Simulation summary

amorphous SiO₂ with 4.1 Si-CH₃ groups/nm², O atom (in O4Ru; bonded to Ru; one of 2 alike) of reacted RuO4 (turned into CH3O4Ru (with CH3 from the slab, on Si)), coverage = 0.69/nm2 / r2SCAN ΔSCF on r2SCAN+rVV10 geometries (remark: not checked against measurements; one small patch, and a learned potential made the glass; other products may be lower) / O 1s CLS in the initial-state approximation, relative to O bonded to Ru in isolated RuO₄ molecules: -1.14 eV
4H-SiC/SiO₂ heterostructure formed on the polar faces (model no. 4), O atom (bonded to 2 Si at 1.64 Å with an angle of 131°; 3.1 Å from the defect's centre; 0.9 Å into the amorphous SiO2 from the interface at the Si face (0001) of 4H-SiC) at a regular C-C bond with added H (charge 0; spin moment 1 μB; 1.0 Å into the 4H-SiC from the interface at the Si face (0001) of 4H-SiC) in a stack / PBEsol ΔSCF on HSE06 geometries (remark: atoms' shifts narrowly missed their lab check; one small model of the interface; the passivant doesn't stay bonded at the defect; the named bond stays whole, and another breaks) / O 1s initial-state shift with respect to the average binding energy in the interior of the amorphous SiO₂ without the defect: -0.20 eV / final-state term in ΔE_B(O 1s), taking the interior mean of the defect-free amorphous SiO₂ as zero: -0.64 eV
Si0.5Ge0.5(100)-(2×1), with one H on each dimer atom, O atom (in O2; bonded to O, and to Si of the surface) of reacted O3 (split into O (on Si) and O2 (on Ge and Si)), coverage 0.82 per nm² / r2SCAN ΔSCF on r2SCAN+rVV10 geometries (remark: not checked against measurements; one random arrangement of the alloy; other products may be lower) / initial-state part of the O 1s shift (relative to O bonded to 2 O in gaseous O3): -6.76 eV
Al₂O₃ layer on the (0001) surface of Al₀.₂₅Ga₀.₇₅N, O atom (bonded to 3 Al at 1.78 to 2.00 Å; 6.4 Å from the defect's centre; 5.0 Å into the amorphous Al2O3 from the interface at the Ga face (0001) of Al0.25Ga0.75N) at an O vacancy (charge +1; spin moment 1 μB; 3.2 Å into the amorphous Al2O3 from the interface at the N face (000-1) of Al0.25Ga0.75N) in a stack / PBEsol ΔSCF on HSE06 geometries (remark: atoms' shifts narrowly missed their lab check; one small model of the interface; the glass has partly ordered) / O 1s initial-state shift with respect to the average binding energy in the interior of the amorphous Al₂O₃ without the defect: -0.11 eV / final-state term in ΔE_B(O 1s), taking the interior mean of the defect-free amorphous Al₂O₃ as zero: 0.00 eV
monoclinic HfO₂, oxygen–oxygen complex (Oᵢ–Oᵢ), charge +2, atom: O with 2 O at 1.47 to 1.51 Å and 2 Hf at 2.29 to 2.54 Å, part of the defect / r2SCAN ΔSCF (remark: such values missed their lab check) / initial-state component of the O 1s XPS chemical shift, referenced to the mean of all oxygen sites in the defect-free crystal: 5.90 eV
H-terminated Si(100)-(2×1) (one H per dimer atom), O atom (in Cl2HMoO; bonded to Mo) of reacted MoO2Cl2 (split into Cl2HMoO (with H from the slab, on Si) and O (on Si)), coverage = 0.85/nm2 / r2SCAN ΔSCF on r2SCAN+rVV10 geometries (remark: not checked against measurements; other products may be lower) / O 1s CLS in the initial-state approximation, relative to O bonded to Mo in isolated MoO₂Cl₂ molecules: -0.05 eV
SiO₂ on Si₀.₇₅Ge₀.₂₅(110) pseudomorphic to Si, O atom (bonded to 2 Si at 1.63 to 1.67 Å with an angle of 127°; 3.2 Å from the defect's centre; 0.9 Å into the amorphous SiO2 from the interface) at a Si dangling bond (backed by two Si and one Ge) (charge 0; spin moment 1 μB; 0.9 Å into the Si0.75Ge0.25 from the interface) in a stack / PBEsol ΔSCF on HSE06 geometries (remark: atoms' shifts narrowly missed their lab check; one small model of the interface) / O 1s initial-state shift with respect to the average binding energy in the interior of the amorphous SiO₂ without the defect: 0.02 eV / final-state term in ΔE_B(O 1s), taking the interior mean of the defect-free amorphous SiO₂ as zero: -1.10 eV
hydroxylated wurtzite ZnO(0001) with a bridging OH density of 5.6 × 10¹⁴ cm⁻², O atom (in C2H5O3Zn; bonded to 2 O) of the adsorbed product of the step O-ZnEt* + O3 → O-Zn(OOOEt)* (earlier: ZnEt2 binds at O-H and loses Et as C2H6), coverage = 0.92/nm2 / r2SCAN ΔSCF on r2SCAN+rVV10 geometries (remark: its lab check passed, but had no case like this; the slab has an unscreened polarization field; the slab's own field lowers the top's lines by roughly 0.2 eV against the substrate's; the product may have lower forms) / initial-state contribution to the O 1s core-level shift relative to the substrate peak: 3.01 eV